Computed values

According to the study of a defect in HSE06 (with r2SCAN+rVV10's lattice and size correction), Sb vacancy in KBa4Sb3O (I4/mcm) has an energy distance from the Sb vacancy's deepest charge transition level to the closer band edge with the HSE06 hybrid functional of 0.40 eV and a HSE06 donor charge transition level below the conduction band minimum of 0.40 eV.
At the the study of a defect in HSE06 (with r2SCAN+rVV10's lattice and size correction) level, a Sb vacancy defect in Rb2Ba6Sb5HO (I4/mcm) shows an energy distance from the Sb vacancy's deepest charge transition level to the closer band edge with the HSE06 hybrid functional of 0.46 eV and a HSE06 donor charge transition level below the conduction band minimum of 0.46 eV.